DFT results

r2SCAN+rVV10 run on RaAg (space group P63/mmc, no. 194) finished: density = 6.40 g cm⁻³, energy relative to the most stable decomposition products = 12 meV/atom, crystal binding energy relative to isolated atoms = 2.59 eV atom⁻¹, DOS at the Fermi level = 0.48 per eV per atom
HSE06 run on Ca2BiGaO6 (space group P21/c, no. 14) finished: calculated min. direct gap = 2.81 eV
r²SCAN run on Li2Ta4O11 (space group R-3c, no. 167) finished: E_form = -2.98 eV atom⁻¹
the study of a defect (r2SCAN, against HSE06's band edges) run on Ga2Al4O9 (space group P-3c1), interstitial Na finished: ΔE_f of the defect at midgap under optimal growth conditions for its formation = 3.48 eV, interstitial formation energy at mid-gap (elemental reference) = 2.13 eV